monoclinic Mg4InGaBi2N8 in #6 / r2SCAN / density: 5.991 g/cm³ / average nearest-neighbor distance ⟨d_NN⟩: 2.050 Å / unit cell dimension a: 5.506 Å / lattice parameter b: 6.829 Å / c-axis lattice parameter: 5.984 Å / interaxial angle β in the conventional cell: 90.20 deg